First-principles data

| Crystal | System | Functional | Remark | Result |
|---|---|---|---|---|
| amorphous Si3N4 with 4.3 NH2 and 4.3 NH per nm² | reaction N-H* + HfCl4 → N-HfCl3* + HCl at a full inhibitor layer of methanesulfonic acid (bound by MeSO3H + NH2* → CH3SO3* + NH3; 3.4 per nm²), less one molecule per cell,, 1.16 nm² cell, gas at 10 Pa | transition-state theory on ωB97M-V//r2SCAN+rVV10 | not checked against measurements; its edge-sharing tetrahedra may be unusually reactive; one patch of a glass that a learned potential made; the slab has a lower form; with estimated vibrations | EA (Arrhenius) for volatile product desorption at 250 °C 0.39 eV; lg(k_des/s⁻¹) for gaseous product desorption, T = 250 °C 12.0 |
| a-Ta₂O₅ with a surface OH coverage of 4.7 per nm² | reaction O-H* + HfCp(NMe2)3 → O-Hf(C5H5)(NMe2)2* + HNMe2 (HfCp(NMe2)3 = (cyclopentadienyl)tris(dimethylamido)hafnium), 1.27 nm² cell, gas at 10 Pa | transition-state theory on r2SCAN+rVV10 | not checked against measurements; an upper limit; one patch of a glass that a learned potential made; the slab has a lower form | EA (Arrhenius) for volatile product desorption at 250 °C 0.83 eV; log10 of the prefactor of desorption of the gaseous product in s⁻¹ at 250 °C 18.8; lg(k_des/s⁻¹) for gaseous product desorption, T = 250 °C 10.7 |
| SiOCH, modeled as methylated amorphous SiO₂ with 2.8 Si-CH₃ and 1.4 OH per nm² | reaction O-H* + CoCp2 → O-Co(C5H5)* + CpH (CoCp2 = bis(cyclopentadienyl)cobalt) at a full inhibitor layer of bis(dimethylamino)dimethylsilane (bound by SiMe2(NMe2)2 + H* → SiC4H12N* + C2H7N; 0.7 per nm²), 1.45 nm² cell, gas at 10 Pa | transition-state theory on rev-vdW-DF2//r2SCAN+rVV10 | not checked against measurements; one patch of a glass that a learned potential made; the slab may have a lower form; with estimated vibrations | EA (Arrhenius) for volatile product desorption at 250 °C 1.12 eV; lg(k_des/s⁻¹) for gaseous product desorption, T = 250 °C 8.3 |
| a-HfO₂ with a surface OH coverage of 6.7 per nm² | reaction [C6H5S]* + HfCl4 → Cl* + [C6H5S]HfCl3 at a full inhibitor layer of benzenethiol (bound by PhSH + OH* → C6H5S* + H2O; 4.2 per nm²), less one molecule per cell,, 1.19 nm² cell, gas at 10 Pa | transition-state theory on rev-vdW-DF2//r2SCAN+rVV10 | not checked against measurements; in the adsorbed product the ligand only bridges to the surface; one patch of a glass that a learned potential made; with estimated vibrations | EA (Arrhenius) for volatile product desorption at 250 °C 0.78 eV; lg(k_des/s⁻¹) for gaseous product desorption, T = 250 °C 12.5 |
| a-TiO₂ with a surface OH coverage of 4.1 per nm² | reaction Ru(dmbd)(CO)3 → Ru(dmbd)(CO)2* + CO (Ru(dmbd)(CO)3 = tricarbonyl(2,3-dimethylbutadiene)ruthenium), 1.46 nm² cell, gas at 10 Pa | transition-state theory on rev-vdW-DF2//r2SCAN+rVV10 | not checked against measurements; one patch of a glass that a learned potential made; with estimated vibrations | EA (Arrhenius) for volatile product desorption at 250 °C 0.21 eV; lg(k_des/s⁻¹) for gaseous product desorption, T = 250 °C 11.4 |
| a-Al₂O₃ with a surface OH coverage of 7.2 per nm² | reaction O-H* + SiCl4 → O-SiCl3* + HCl, 1.11 nm² cell, gas at 10 Pa | transition-state theory on ωB97M-V//r2SCAN+rVV10 | not checked against measurements; one patch of a glass that a learned potential made; other bonds change too; the slab has a lower form | EA (Arrhenius) for volatile product desorption at 250 °C 0.34 eV; lg(k_des/s⁻¹) for gaseous product desorption, T = 250 °C 11.8 |
| hydroxylated m-ZrO₂(1̄11) with 4.5 × 10¹⁴ bridging OH/cm² | reaction [C4H10O3P]H* + Hf(NMe2)4 → [C4H10O3P]Hf(NMe2)3* + HNMe2 (Hf(NMe2)4 = tetrakis(dimethylamido)hafnium) at a full inhibitor layer of butylphosphonic acid (bound by BuPO3H2 + OH* → PC4H10O3* + H2O; 4.5 per nm²), less one molecule per cell,, 1.33 nm² cell, gas at 10 Pa | transition-state theory on rev-vdW-DF2//r2SCAN+rVV10 | not checked against measurements; a chelated product may be lower; the reference layer relaxed to a lower form; with estimated vibrations | EA (Arrhenius) for volatile product desorption at 250 °C 0.68 eV; lg(k_des/s⁻¹) for gaseous product desorption, T = 250 °C 12.9 |